r²SCAN+U predicts that cubic Ba2FeUO6 [Fm-3m] has a bulk modulus K of 146 GPa.
r²SCANh predicts that monoclinic Sr16Ni15IrO48 [Cm] has an atomic volume of 12 Å^3/atom.
r²SCAN gives tetragonal Au2Be [I4/mmm] a magnetic moment per atom of 0.0 Bohr magnetons per atom.
r²SCAN+rVV10 predicts that Cs6OCl4 [R-3c] has a bulk modulus K of 16 GPa.